First-principles data

Formula	Symmetry	Functional	Result
Ca$_3$AgC$_4$O$_{12}$	C2, monoclinic	r2SCAN	normalized volume derivative of the magnetic moment, (V/M)(dM/dV) 0.21; bulk modulus under hydrostatic loading 64.7 GPa
TiCoNaSe$_3$	P2$_1$/m, monoclinic	r2SCAN	net magnetic moment μ 0.00 μB per atom